{"formula": "CsUHfTe5", "sg": "Pmma", "xc": "PBEsol+SOC", "D(E) averaged from about 0.4 eV below to about 0.4 eV above EF [states/eV per atom]": 0.817, "max. atomic spin moment ms [Bohr magnetons]": 1.478, "max. abs. orbital moment on a single atom [Bohr magnetons]": 2.165}
{"formula": "Ag3Ca4Mg", "sg": "No. 123", "xc": "DFT-r2SCAN", "D(E) averaged from about 0.4 eV below to about 0.4 eV above EF [states/eV per atom]": 0.703}
{"formula": "C4Hf4NZr", "sg": "No. 160", "case": "neutral Hf on the Zr site (HfZr), cell size N_atoms = 40", "xc": "r2SCAN+SOC", "D(E) averaged from about 0.4 eV below to about 0.4 eV above EF [states/eV per atom]": 0.138}
{"formula": "HfMoSi6Ti", "sg": "No. 3", "case": "W-for-Hf substitution (WHf), 1/4 substitution", "xc": "r2SCAN+SOC", "D(E) averaged from about 0.4 eV below to about 0.4 eV above EF [states/eV per atom]": 0.276}